Simulation summary

compound & space group & theory & result \\
\hline
C$_{11}$H$_{14}$ClNO$_3$S & P$\bar{1}$ & r2SCAN+rVV10 & electron occupation of the 2p subshell per carbon atom 2.9; occupied C 2p band centre relative to the VBM -4.20 eV; electron occupation of the 1s subshell per hydrogen atom 0.7; occupied H 1s band centre relative to the VBM -5.17 eV; electron occupation of the 2p subshell per oxygen atom 4.7; occupied O 2p band centre relative to the VBM -3.11 eV \\
ZnFeGeO4 & P4122 & r2SCAN+U & electron occupation of the 3d subshell per zinc atom 9.9; occupied Zn 3d band centre relative to the VBM -6.04 eV; electron occupation of the 3d subshell per iron atom 6.2; occupied Fe 3d band centre relative to the VBM -3.20 eV; electron occupation of the 4s subshell per germanium atom 0.6; occupied Ge 4s band centre relative to the VBM -9.36 eV \\
K$_4$U$_3$Si$_4$O$_{17}$ & C2/m & r2SCAN+U & electron occupation of the 3p subshell per potassium atom 6.0; occupied K 3p band centre relative to the VBM -14.35 eV; electron occupation of the 6d subshell per uranium atom 1.5; occupied U 6d band centre relative to the VBM -5.32 eV; electron occupation of the 5f subshell per uranium atom 2.6; occupied U 5f band centre relative to the VBM -2.33 eV \\
La$_2$Rh$_2$Ir$_3$B$_4$ & Fmmm & DFT (r2SCAN) & electron occupation of the 5d subshell per iridium atom 7.8; barycentre of the filled part of the Ir 5d band referenced to the Fermi energy -3.97 eV; electron occupation of the 2p subshell per boron atom 2.4; barycentre of the filled part of the B 2p band referenced to the Fermi energy -4.66 eV \\
ordered Ba$_{0.5}$Sr$_{1.5}$CaMoO$_6$ & R3m & DFT (r2SCAN) & electron occupation of the 5p subshell per barium atom 5.9; occupied Ba 5p band centre relative to the VBM -10.87 eV; electron occupation of the 4d subshell per molybdenum atom 3.3; occupied Mo 4d band centre relative to the VBM -4.15 eV; electron occupation of the 2p subshell per oxygen atom 5.1; occupied O 2p band centre relative to the VBM -1.90 eV \\
CuAg5Ga4 & C2/m & DFT (r2SCAN) & electron occupation of the 3d subshell per copper atom 9.7; barycentre of the filled part of the Cu 3d band referenced to the Fermi energy -3.43 eV; electron occupation of the 4d subshell per silver atom 9.8; barycentre of the filled part of the Ag 4d band referenced to the Fermi energy -4.96 eV; electron occupation of the 4s subshell per gallium atom 1.2; barycentre of the filled part of the Ga 4s band referenced to the Fermi energy -6.45 eV \\
CsKZrCl$_6$ & P$\bar{3}$1c & r2SCAN+rVV10 & electron occupation of the 5p subshell per cesium atom 6.0; occupied Cs 5p band centre relative to the VBM -5.71 eV; electron occupation of the 3p subshell per potassium atom 6.0; occupied K 3p band centre relative to the VBM -10.99 eV; electron occupation of the 4d subshell per zirconium atom 2.4; electron occupation of the 3p subshell per chlorine atom 5.5 \\
ScNiRuSn & F$\bar{4}$3m & DFT (r2SCAN) & electron occupation of the 5s subshell per tin atom 1.3; barycentre of the filled part of the Sn 5s band referenced to the Fermi energy -8.72 eV; electron occupation of the 5p subshell per tin atom 3.0; barycentre of the filled part of the Sn 5p band referenced to the Fermi energy -3.95 eV \\
NaH$_6$TeO$_6$F & R3 & r2SCAN+rVV10 & electron occupation of the 1s subshell per hydrogen atom 0.3; occupied H 1s band centre relative to the VBM -5.49 eV; electron occupation of the 5s subshell per tellurium atom 0.7; occupied Te 5s band centre relative to the VBM -9.79 eV; electron occupation of the 5p subshell per tellurium atom 1.4; occupied Te 5p band centre relative to the VBM -5.35 eV \\
La2Pt4SnSi3 & P-4m2 & DFT (r2SCAN) & electron occupation of the 5s subshell per tin atom 1.3; barycentre of the filled part of the Sn 5s band referenced to the Fermi energy -8.30 eV; electron occupation of the 5p subshell per tin atom 2.6; barycentre of the filled part of the Sn 5p band referenced to the Fermi energy -3.92 eV; electron occupation of the 3p subshell per silicon atom 2.8; barycentre of the filled part of the Si 3p band referenced to the Fermi energy -3.90 eV \\
Ca$_2$Zn$_3$Al$_5$ & P$\bar{4}$m2 & DFT (r2SCAN) & electron occupation of the 3d subshell per zinc atom 10; barycentre of the filled part of the Zn 3d band referenced to the Fermi energy -7.45 eV; electron occupation of the 3p subshell per aluminum atom 2.7; barycentre of the filled part of the Al 3p band referenced to the Fermi energy -2.99 eV \\
CsKEu2I6 & Amm2 & r2SCAN+rVV10 & electron occupation of the 5p subshell per cesium atom 6.0; occupied Cs 5p band centre relative to the VBM -9.96 eV; electron occupation of the 3p subshell per potassium atom 6.0; occupied K 3p band centre relative to the VBM -15.81 eV; electron occupation of the 5d subshell per europium atom 1.3; electron occupation of the 4f subshell per europium atom 7.0 \\
Sr$_3$Au$_4$As$_2$ & C2/m & r2SCAN+rVV10 & electron occupation of the 5d subshell per gold atom 9.8; barycentre of the filled part of the Au 5d band referenced to the Fermi energy -4.51 eV; electron occupation of the 4s subshell per arsenic atom 1.8; barycentre of the filled part of the As 4s band referenced to the Fermi energy -10.85 eV; electron occupation of the 4p subshell per arsenic atom 4.4; barycentre of the filled part of the As 4p band referenced to the Fermi energy -2.69 eV \\
AgNiSbS3 & P212121 & DFT (r2SCAN) & electron occupation of the 4d subshell per silver atom 9.8; occupied Ag 4d band centre relative to the VBM -3.54 eV; electron occupation of the 3d subshell per nickel atom 8.7; occupied Ni 3d band centre relative to the VBM -1.49 eV; electron occupation of the 5s subshell per antimony atom 1.8; occupied Sb 5s band centre relative to the VBM -8.72 eV \\
Ba$_2$SrPd & Immm & r2SCAN+rVV10 & electron occupation of the 5p subshell per barium atom 6.0; barycentre of the filled part of the Ba 5p band referenced to the Fermi energy -14.43 eV; electron occupation of the 4d subshell per palladium atom 9.7; barycentre of the filled part of the Pd 4d band referenced to the Fermi energy -3.10 eV \\
Li$_5$Cr$_2$V$_5$O$_{12}$ & P1 & r2SCAN+U & electron occupation of the 3d subshell per chromium atom 4.2; occupied Cr 3d band centre relative to the VBM -3.65 eV; electron occupation of the 3d subshell per vanadium atom 3.3; occupied V 3d band centre relative to the VBM -2.25 eV; electron occupation of the 2p subshell per oxygen atom 5.1; occupied O 2p band centre relative to the VBM -4.92 eV \\